| Crystal | Space group | Theory | Result |
|---|---|---|---|
| VFe$_2$Al | P4/mmm | PET-OMat-S (machine-learned potential) | min. optical phonon freq. at Γ (imag. as negative) 183.7 cm^-1 |
| Nb4GaC2As | P-6m2 | PBEsol | E$_f$ -0.68 eV/atom |